(101) face of alpha-cristobalite (SiO2) bearing 4.9 silicon-bonded CH3 groups per square nanometer, C atom (in C5H8O2; bonded to H and 2 C) of reacted acetylacetone (enol) (turned into C6H11O2 (with CH3 from the slab, on Si)), adsorbed at an areal density of 0.61/nm² / r²SCAN ΔSCF on r²SCAN+rVV10 geometries (remark: its lab check passed, but had no case like this; other products may be lower) / core-level C 1s binding energy (from the vacuum level of the adsorbate-free surface, calibrated to one measured line) 288.72 eV